When one Kr atom in amorphous SiOCN with 11% H (modelled as Si40O40N18C10H14) (at one cell's lowest site, centred 2.87 Å from the nearest atom of the undisturbed glass, closest contact Kr to H 2.81 Å) is calculated with r2SCAN on r2SCAN+rVV10 geometries (remark: not checked against measurements; the glass is a bond-switching model), the gas insertion energy E_ins (w.r.t. the free gas, negative for binding) is -0.10 eV. When Hᵢ in Mo₃Si (space group Pm-3n) (lowest-energy site, H referenced to gas-phase H₂) is calculated with r2SCAN+rVV10 on rescaled r2SCAN geometries (remark: not checked against measurements), the heat of solution without zero-point correction is 1.01 eV and the zero-point-corrected dissolution energy (zero-point term from r²SCAN) is 1.15 eV. When one Ne atom in P-doped amorphous SiO2 (PSG) with eight Si atoms for every P atom (simulation cell Si₃₂P₄O₇₄) (lowest-energy interstitial site of one cell, centre 3.08 Å from the nearest pristine host atom, shortest contact with the host Ne···O 3.09 Å) is calculated with rev-vdW-DF2 on r2SCAN+rVV10 geometries (remark: not checked against measurements; the glass is a bond-switching model), the gas insertion energy E_ins (w.r.t. the free gas, negative for binding) is -0.11 eV. When one CO2 molecule in amorphous SiCN:H with a hydrogen content of 21 at.% (simulation cell Si₄₆N₃₂C₂₆H₂₈) (lowest-energy interstitial site of one cell, centre 2.44 Å from the nearest pristine host atom, shortest contact with the host C···H 2.52 Å) is calculated with r2SCAN+rVV10 (remark: not checked against measurements; the glass is a bond-switching model; for the intact gas, which may also react with the glass), the gas insertion energy E_ins (w.r.t. the free gas, negative for binding) is -0.46 eV and the zero-point energy (ZPE) contribution to the energy of solution is 0.02 eV. We ran RPBE on r2SCAN geometries on Cu_W in WC (space group P-6m2) (chemical-potential range limited by precipitation of the pure elements or by vacancies forming spontaneously, without other compounds as competing phases) (remark: not checked against measurements) and found that its solution energy of Cu under W-rich conditions, relative to bulk Cu is 4.42 eV and its solution energy of Cu under C-rich conditions, relative to bulk Cu is 4.01 eV. When an extra Mo atom in amorphous Zr2Al2O7 (charge +5, Fermi level at mid-gap, mean over cells' lowest sites) is calculated with HSE06 on r2SCAN geometries (remark: not checked against measurements; a learned potential made the glass), the solution energy with a gas-phase Mo atom as reference is -3.95 eV. We ran r2SCAN+rVV10 on r2SCAN geometries on an extra Cu atom in amorphous GeO2 (charge +1, Fermi level at mid-gap, mean over cells' lowest sites) (remark: not checked against measurements; a learned potential made the glass) and found that its E_sol vs. bulk Cu is 0.26 eV and its solution energy with a gas-phase Cu atom as reference is -3.87 eV. We ran r2SCAN+rVV10 on r2SCAN geometries on an added Cu atom in a-In₂O₃ (charge +2, Fermi level at the gap centre, ⟨lowest-energy site⟩ averaged over the simulation cells) (remark: not checked against measurements; a learned potential made the glass) and found that its E_sol vs. bulk Cu is -1.26 eV and its solution energy with a gas-phase Cu atom as reference is -5.39 eV. When an added Na atom in a-LaAlO₃ (charge +1, Fermi level at the gap centre, ⟨lowest-energy site⟩ averaged over the simulation cells) is calculated with HSE06 on r2SCAN geometries (remark: not checked against measurements; a learned potential made the glass), the solution energy with a gas-phase Na atom as reference is -2.06 eV. When an added La atom in a-AlN (charge +3, Fermi level at the gap centre, ⟨lowest-energy site⟩ averaged over the simulation cells) is calculated with r2SCAN (remark: not checked against measurements; a learned potential made the glass; the glass settled further in some cells), the E_sol vs. bulk La is 0.34 eV and the solution energy with a gas-phase La atom as reference is -3.59 eV. We ran RPBE on rescaled r2SCAN geometries on fluorine trapped by the silicon vacancy in RuSi (space group Pm-3m) (F coordinated by 8 Ru and 6 Si, vacancy formation energy included, F from HF releasing H₂, removed Si referenced to elemental Si) (remark: not checked against measurements) and found that its heat of solution without zero-point correction is 3.03 eV and its zero-point-corrected dissolution energy (zero-point term from r²SCAN) is 2.96 eV. We ran r2SCAN+rVV10 on one Kr atom in organosilica glass (SiCOH) with Si:CH3 = 3:1 (model composition Si₃₀C₁₀O₅₅H₃₀) (lowest-energy interstitial site of one cell, centre 2.62 Å from the nearest pristine host atom, shortest contact with the host Kr···H 2.92 Å) (remark: not checked against measurements; the glass is a bond-switching model) and found that its gas insertion energy E_ins (w.r.t. the free gas, negative for binding) is -0.22 eV and its zero-point energy (ZPE) contribution to the energy of solution is 0.01 eV. When one H2O molecule in amorphous SiO₂ structure of typical density obtained via bond-switching moves (lowest-energy interstitial site of one cell, centre 2.32 Å from the nearest pristine host atom, shortest contact with the host H···O 1.85 Å) is calculated with r2SCAN on r2SCAN+rVV10 geometries (remark: not checked against measurements; the glass is a bond-switching model), the gas insertion energy E_ins (w.r.t. the free gas, negative for binding) is -0.41 eV. We ran r2SCAN+rVV10 on r2SCAN geometries on an interstitial K atom in amorphous hydrogenated silicon nitride, a-SiN:H, containing 20 at.% H (charge +1, Fermi level at the gap centre, ⟨lowest-energy site⟩ averaged over the simulation cells) (remark: not checked against measurements; the glass is a bond-switching model; the guest binds to a flaw of the glass in some cells) and found that its E_sol vs. bulk K is -1.44 eV and its solution energy with a gas-phase K atom as reference is -2.36 eV. When amorphous silicon oxycarbide with 9% C and without H, containing one interstitial Ru atom (charge state 0, averaged over the lowest-energy site in each cell) is calculated with PBEsol on r2SCAN geometries (remark: not checked against measurements; the glass is a bond-switching model), the E_sol vs. bulk Ru is 3.40 eV and the solution energy with a gas-phase Ru atom as reference is -4.37 eV. When an additional Al atom in F-doped silica glass (SiOF) with 7% F (charge +1, Fermi level at the gap centre, ⟨lowest-energy site⟩ averaged over the simulation cells) is calculated with r2SCAN+rVV10 on r2SCAN geometries (remark: not checked against measurements; the glass is a bond-switching model), the E_sol vs. bulk Al is 1.20 eV and the solution energy with a gas-phase Al atom as reference is -2.53 eV. We ran PBEsol on r2SCAN geometries on an extra Zn atom in borosilicate glass with four B to 15 Si (charge +1, Fermi level at mid-gap, mean over cells' lowest sites) (remark: not checked against measurements; the glass is a bond-switching model) and found that its E_sol vs. bulk Zn is 2.46 eV and its solution energy with a gas-phase Zn atom as reference is 0.88 eV. When oxygen trapped by the iridium vacancy in IrSi (space group Pnma) (O coordinated by 2 Si and 1 Ir, vacancy formation energy included, O from H₂O releasing H₂, removed Ir referenced to elemental Ir) is calculated with PBEsol on rescaled r2SCAN geometries (remark: not checked against measurements), the heat of solution without zero-point correction is 2.27 eV and the zero-point-corrected dissolution energy (zero-point term from r²SCAN) is 2.06 eV. We ran rev-vdW-DF2 on r2SCAN+rVV10 geometries on one Ne atom in amorphous SiO₂ with one OH group per six Si atoms (Si₃₆O₇₅H₆ model) (lowest-energy interstitial site of one cell, centre 3.03 Å from the nearest pristine host atom, shortest contact with the host Ne···O 3.04 Å) (remark: not checked against measurements; the glass is a bond-switching model) and found that its gas insertion energy E_ins (w.r.t. the free gas, negative for binding) is -0.11 eV. We ran r2SCAN on Co_Al in Ti₂AlN (space group P6₃/mmc) (remark: not checked against measurements) and found that its defect formation energy of dissolved Co, chemical potentials fixed by bulk Co and bulk Al is 1.24 eV. We ran r2SCAN on r2SCAN+rVV10 geometries on one NH3 molecule in hydrogenated amorphous silicon carbide (SiC:H) with 42% H (modelled as Si40C44H60) (at one cell's lowest site, centred 1.76 Å from the nearest atom of the undisturbed glass, closest contact H to H 1.82 Å) (remark: not checked against measurements; the glass is a bond-switching model) and found that its gas insertion energy E_ins (w.r.t. the free gas, negative for binding) is -0.14 eV. We ran PBEsol on r2SCAN geometries on an added Al atom in a-TiSi (relaxation started from the biggest holes in the network, averaged over sites) (remark: not checked against measurements; a learned potential made the glass) and found that its E_sol vs. bulk Al is 0.59 eV. We ran optB86b-vdW on r2SCAN geometries on Alᵢ in Ta₂N (space group P-31m) (remark: not checked against measurements; it pushes an atom of N off its site) and found that its impurity formation energy of Al with μ_Al = E_bulk(Al) is 6.03 eV. We ran r2SCAN on an added Al atom in a-Al₂SiO₅ (charge +3, Fermi level at the gap centre, ⟨lowest-energy site⟩ averaged over the simulation cells) (remark: not checked against measurements; a learned potential made the glass) and found that its E_sol vs. bulk Al is -1.13 eV and its solution energy with a gas-phase Al atom as reference is -4.72 eV.